According to DFT-r2SCAN, Sn₂Ge₃Se₂Te₃ (space group Imm2) (+1.5% uniaxial strain parallel to [001]) has a volume per atom of 28.5 Å3/atom.

At the sX-LDA level, MnNiF₆ (space group R3̄) shows a volume per atom of 11.0 Å3/atom.

At the r2SCAN+rVV10 level, SnGeSeTe (space group R3m) shows a volume per atom of 27.2 Å3/atom.

According to vdW-DF-C09, WPtSe₂Te₂ (space group P3̄m1) has a volume per atom of 23.3 Å3/atom.